{"formula": "wurtzite ZnO(0001) surface hydroxylated with 5.6 OH/nm² at bridging sites", "case": "tetrakis(dimethylamido)hafnium adsorbed on a full inhibitor layer of (dimethylamino)trimethylsilane (bound by SiMe3(NMe2) + H* → SiC3H9* + C2H7N; 2.8 per nm²), A = 1.44 nm² per cell", "xc": "r2SCAN+rVV10", "remark": "the polar slab has an unscreened field", "shortest distance from the molecule's N to an inhibitor's H [Å]": 2.65, "vertical position of the precursor's Hf atom relative to the topmost non-hydrogen atom of the unperturbed layer, positive above [Å]": 4.2, "net charge of the adsorbed molecule by Bader charge analysis [e]": 0.01}
{"formula": "bare W(110) slab", "case": "tris(dimethylamino)silane adsorbed on a full inhibitor layer of aniline (bound by aniline → C6H6N* + ½ H2; 2.7 per nm²), less one molecule per cell,, A = 1.48 nm² per cell", "xc": "r2SCAN+rVV10", "shortest distance from the molecule's N to an inhibitor's H [Å]": 2.29, "vertical position of the precursor's Si atom relative to the topmost non-hydrogen atom of the unperturbed layer, positive above [Å]": 1.5, "net charge of the adsorbed molecule by Bader charge analysis [e]": -0.05}
{"formula": "w-CoO(0001) with a bridging OH density of 5.7 × 10¹⁴ cm⁻² (Co native oxide model)", "case": "tetrakis(dimethylamido)hafnium adsorbed on a full inhibitor layer of butylphosphonic acid (bound by BuPO3H2 → PC4H10O3* + H*; 2.8 per nm²), less one molecule per cell,, A = 1.40 nm² per cell", "xc": "r2SCAN+rVV10", "shortest distance from the molecule's N to an inhibitor's H [Å]": 1.86, "closest approach of the molecule's Hf to any surface O atom [Å]": 2.31, "vertical position of the precursor's Hf atom relative to the topmost non-hydrogen atom of the unperturbed layer, positive above [Å]": -1.5, "net charge of the adsorbed molecule by Bader charge analysis [e]": 0.05}